{"formula": "NiAl₂", "sg": "I4/mmm, no. 139", "case": "(100) surface, 4.0 Å thick film", "xc": "LDA", "work function [eV]": 4.55}
{"formula": "MgZr₃Rh₄", "sg": "R3̄m, no. 166", "case": "(112̄0) surface, 9.1 Å thick film", "xc": "HSE03", "work function [eV]": 4.11}
{"formula": "Ti₅P₃", "sg": "P6₃/mcm, no. 193", "case": "neutral antisite Ti on the P sublattice (Ti_P), supercell size: 32 atoms", "xc": "GGA-PBEsol", "density of states within about 0.4 eV of the Fermi level [states/eV per atom]": 0.840}
{"formula": "MnFePt₂Ni₁₂", "sg": "P4/mmm, no. 123", "case": "neutral interstitial H atom (Hᵢ), supercell size: 32 atoms", "xc": "r²SCAN", "density of states within about 0.4 eV of the Fermi level [states/eV per atom]": 0.924, "net spin moment of the cell [μB]": 31.73, "largest spin moment on one atom [μB]": 3.659}
{"formula": "RbK₂P", "sg": "Fm3̄m, no. 225", "case": "S on the P site (S_P), substitution level 1/8", "xc": "r²SCAN", "lattice constant a [Å]": 8.063, "mean distance from the doped site to its 8 nearest neighbours [Å]": 3.439, "change in volume per atom [%]": 2.949}
{"formula": "NbTi3O8", "sg": "Immm", "case": "neutral O vacancy (site 2 of 3), 36-atom cell, from the pure elements", "xc": "r²SCAN", "remark": "doubtful", "defect formation energy [eV]": 5.87}
{"formula": "stannite copper zinc germanium selenide", "case": "Sn on the Zn site (Sn_Zn), substitution level 1/4", "xc": "GGA-PBEsol", "substitution energy [eV]": 1.49}
{"formula": "L10 VPt", "xc": "PBEsol+DMFT", "theoretical band gap [eV]": 0.00}